When the gas-phase reaction MoCl4(NCMe)2 + H2 → MoHCl3(NCMe)2 + HCl (NCMe: acetonitrile) is calculated with transition-state theory on ωB97M(2)//PBE0-D3(BJ) (remark: not checked against measurements; oxidative addition wasn't searched), the log10 of the rate per molecule in s⁻¹ under 100 Pa of the co-reactant (200 °C) is -10.8, the log10 of the rate per molecule in s⁻¹ under 100 Pa of the co-reactant (300 °C) is -8.2 and the log10 of the rate per molecule in s⁻¹ under 100 Pa of the co-reactant (400 °C) is -6.3.

We ran transition-state theory on ωB97M(2)//PBE0-D3(BJ) on the gas-phase reaction Ir(Me-amd)3 + H2O → Ir(OH)(Me-amd)2 + HMe-amd (Me-amd: N,N'-dimethylacetamidinato) (remark: not checked against measurements; the saddle lies below the separated products; the barrier from the reactants' complex may be much higher) and found that its log10 of the rate per molecule in s⁻¹ under 100 Pa of the co-reactant (200 °C) is -5.3, its log10 of the rate per molecule in s⁻¹ under 100 Pa of the co-reactant (300 °C) is -4.0 and its log10 of the rate per molecule in s⁻¹ under 100 Pa of the co-reactant (400 °C) is -3.1.

When the gas-phase reaction SnCp2 + H2O → SnCp(OH) + CpH is calculated with transition-state theory on ωB97M-V//PBE0-D3(BJ) (remark: not checked against measurements; the barrier from the reactants' complex may be much higher), the log10 of the rate per molecule in s⁻¹ under 100 Pa of the co-reactant (200 °C) is -3.5, the log10 of the rate per molecule in s⁻¹ under 100 Pa of the co-reactant (300 °C) is -2.5 and the log10 of the rate per molecule in s⁻¹ under 100 Pa of the co-reactant (400 °C) is -1.9.

We ran transition-state theory on PBE0-D3(BJ) on the gas-phase reaction Fe(Me-amd)3 + H2O → Fe(OH)(Me-amd)2 + HMe-amd (Me-amd: N,N'-dimethylacetamidinato) (remark: not checked against measurements; the saddle lies below the separated products; a ground state's spin is unsure; the barrier from the reactants' complex may be much higher) and found that its log10 of the rate per molecule in s⁻¹ under 100 Pa of the co-reactant (200 °C) is 1.7, its log10 of the rate per molecule in s⁻¹ under 100 Pa of the co-reactant (300 °C) is 1.7 and its log10 of the rate per molecule in s⁻¹ under 100 Pa of the co-reactant (400 °C) is 1.8.